{"formula": "δ-TaN", "sg": "Fm-3m, no. 225", "case": "isolated C impurity", "xc": "DFT-r2SCAN", "change of volume by one atom of C on N's site [Å³]": 0.6}